- Ti₃AsSe₃(112̄0) (space group P6₃/m), 9.8 Å slab: LDA (remark: doubtful: it includes the strain energy of another functional's geometry) surface energy per unit area 1.2 J/m^2
- NbAlC₂(112̄0) (space group R3̄m), 9.3 Å slab: PET-OMAD-S (machine-learned potential) surface energy per unit area 2.8 J/m^2
- ZnCa₂O₃(110) (space group Cmc2₁), 11.2 Å slab: rigid-ion Morse (force field) (remark: doubtful: the cells may differ in a second way, such as a distortion that only some of them made, so their differences needn't come from the stated change) surface energy per unit area 1.1 J/m^2
- MgTe(010) (space group Pmmn), 21.0 Å slab: PBEsol surface energy per unit area 0.3 J/m^2
- BiTiHf(100) (space group Pnma), 10.9 Å slab: PET-OMAD-S (machine-learned potential) surface energy per unit area 1.7 J/m^2
- Cu3AsTe4 (space group Pmn21), (110) surface, 10.9 Å film: r2SCAN+SOC (remark: doubtful: it includes the strain energy of another functional's geometry) surface energy per unit area 0.3 J/m^2
- TaWMo3 (space group Cm), (010) surface, 4.5 Å film: PBEsol surface energy per unit area 3.1 J/m^2
- Sr₆SeTe₅(010) (space group C2/m), 6.9 Å slab: r2SCAN surface energy per unit area 0.7 J/m^2